PBEsol on HSE06 geometries predicts that a Ba-on-Hf substitution complexed with a Ta-on-Hf substitution in monoclinic hafnium oxide (P21/c) (charge 0, spin 1/2, about C1 symmetry, nucleus: Ba with 8 O at 2.41 to 3.28 Å, part of the defect, 4.42 Å from the atom with the most spin) (remark: this charge is never the stable one) has a Ba-137 NQCC of -115 MHz and a spin-up minus spin-down electron count in the atom's Voronoi cell of 0.027 electrons.